DFT results

| compound | case | method | Si-N bond length of the newly formed bond in the product [Å] |
|---|---|---|---|
| TiN(111), with a full layer of NH in the places of the next N | reaction N-H* + SiCl4 → N-SiCl3* + HCl (first ligand exchange), 0.93 nm² cell | r2SCAN+rVV10 | 1.67 |